Calculated properties

monoclinic Rb$_4$Fe$_2$O$_5$ (space group C2/c) was studied in r2SCAN+U, where its pressure coefficient of the band gap dE_g/dP equals 46.4 meV/GPa, its computed change in band gap per unit volumetric strain equals -1.82 eV, its computed dE_g^dir/d ln V equals -1.77 eV, its normalized volume derivative of the magnetic moment, (V/M)(dM/dV) equals 0.07 and its B equals 39.2 GPa.

Within r2SCAN+rVV10, BiAl2Te4 (space group P4/nnc) is found to have a pressure coefficient of the band gap dE_g/dP of -101 meV/GPa, a computed change in band gap per unit volumetric strain of 2.11 eV, a computed dE_g^dir/d ln V of 1.94 eV and a B of 21.0 GPa.

orthorhombic AgTaO(SeO$_3$)$_2$ (space group Cmcm) was studied in r2SCAN+rVV10, where its pressure coefficient of the band gap dE_g/dP equals -38.1 meV/GPa, its computed change in band gap per unit volumetric strain equals 1.80 eV, its computed dE_g^dir/d ln V equals 1.80 eV and its B equals 47.1 GPa.

Within r2SCAN+rVV10, triclinic C$_{22}$H$_{32}$N$_2$O$_5$ (space group P1) is found to have a pressure coefficient of the band gap dE_g/dP of -179 meV/GPa, a computed change in band gap per unit volumetric strain of 1.67 eV, a computed dE_g^dir/d ln V of 0.87 eV and a B of 9.3 GPa.

Within r²SCAN, cubic Ge$_3$As$_4$ (space group P$\bar{4}$3m) is found to have a pressure coefficient of the band gap dE_g/dP of -47.9 meV/GPa, a computed change in band gap per unit volumetric strain of 2.66 eV, a computed dE_g^dir/d ln V of 1.99 eV and a B of 55.5 GPa.

Within r2SCAN+rVV10, trigonal Na$_2$ThAs$_2$ (space group P$\bar{3}$m1) is found to have a pressure coefficient of the band gap dE_g/dP of 5.1 meV/GPa, a computed change in band gap per unit volumetric strain of -0.24 eV, a computed dE_g^dir/d ln V of -0.11 eV and a B of 47.8 GPa.

trigonal BaTi(AsO$_4$)$_2$ (space group P$\bar{3}$) was studied in r²SCAN, where its pressure coefficient of the band gap dE_g/dP equals -4.1 meV/GPa, its computed change in band gap per unit volumetric strain equals 0.18 eV, its computed dE_g^dir/d ln V equals 0.05 eV and its B equals 44.6 GPa.

CuC6H8O4·2H2O (space group P-1) was studied in r2SCAN+rVV10, where its pressure coefficient of the band gap dE_g/dP equals 43.0 meV/GPa, its computed change in band gap per unit volumetric strain equals -0.92 eV, its computed dE_g^dir/d ln V equals 1.45 eV and its B equals 21.3 GPa.